Computed values

## Ga₂GeRh₅ [Pbam, orthorhombic], Ge_Ga×, 32-atom simulation cell, with respect to the elemental phases
r2SCAN+rVV10 results
remark: doubtful: it includes the strain energy of another functional's geometry
formation energy: 0.25 eV

## ordered W₀.₂₅Mo₀.₇₅Ge₁.₂₅Si₀.₇₅ [P4mm, tetragonal], V_W×, 48-atom simulation cell, with respect to the elemental phases
r2SCAN-L results
remark: doubtful: it includes the strain energy of another functional's geometry
formation energy: 2.52 eV

## B₅N₄P [Imm2, orthorhombic], V_B× (next to 2 N and 2 P), 70-atom simulation cell, with respect to the elemental phases
r²SCAN results
formation energy: -0.74 eV

## Bi₂Pb₂Po₂S₃ [P3̄m1, trigonal], Poᵢ×, 36-atom simulation cell, with respect to the elemental phases
r2SCAN+rVV10 results
formation energy: 2.20 eV

## ordered HfTa₀.₅Nb₀.₅O₄ [Cmm2, orthorhombic], V_O× (site 3 of 4), 24-atom simulation cell, with respect to the elemental phases
r²SCAN results
remark: doubtful
formation energy: 6.30 eV

## Pd₄Ti₃ [R3̄, rhombohedral], V_Ti×, 28-atom cell, Pd-rich growth conditions
HSE06 results
remark: doubtful: it includes the strain energy of another functional's geometry
formation energy: 0.26 eV

## ordered Cd₀.₅Zn₁.₅SnO₄ [R3̄m, rhombohedral], Cd_Zn×, 28-atom simulation cell, with respect to the elemental phases
PET-OMat-S (machine-learned potential) results
formation energy: 0.85 eV

## Ba₅InPt₂ [Fmmm, orthorhombic], V_Ba× (14-fold site), 32-atom simulation cell, with respect to the elemental phases
rMS-RPBEl results
remark: doubtful: it includes the strain energy of another functional's geometry
formation energy: 0.19 eV

## Ir7Al [Fm-3m], neutral Ir vacancy (next to 12 Ir), 32-atom cell, Al-rich
PET-OMAD-S (machine-learned potential) results
formation energy: 2.34 eV

## Al₂B₅N₇ [Cm, monoclinic], V_B× (site 2 of 3), 42-atom simulation cell, with respect to the elemental phases
HSE06 results
remark: doubtful: it includes the strain energy of another functional's geometry
formation energy: 8.58 eV

## NiPt₄Si₃Sr₂ [P4̄m2, tetragonal], V_Si× (5-fold site), 30-atom simulation cell, with respect to the elemental phases
PET-OMat-S (machine-learned potential) results
formation energy: 1.60 eV

## Pb₇Se₆Te [R3̄m, rhombohedral], V_Se× (site 2 of 3), 42-atom simulation cell, with respect to the elemental phases
HSE06 results
formation energy: 2.47 eV

## GeNi₆Pt [P6̄m2, hexagonal], V_Ni× (site 1 of 2), 24-atom simulation cell, with respect to the elemental phases
HSE06 results
remark: doubtful: it includes the strain energy of another functional's geometry
formation energy: 0.76 eV

## Bi₄SeY₅ [I4/m, tetragonal], V_Y× (next to 5 Bi and 1 Se), 30-atom simulation cell, with respect to the elemental phases
r²SCAN results
formation energy: 2.75 eV

## As₂CsRu₂ [I4/mmm, tetragonal], Ru_As×, 25-atom simulation cell, with respect to the elemental phases
HSE06 results
remark: doubtful: it includes the strain energy of another functional's geometry
formation energy: 4.11 eV

## La₂MgSn₉ [P4/mmm, tetragonal], Mg_La×, 24-atom simulation cell, with respect to the elemental phases
PET-MAD-S 1.6 (machine-learned potential) results
formation energy: 2.65 eV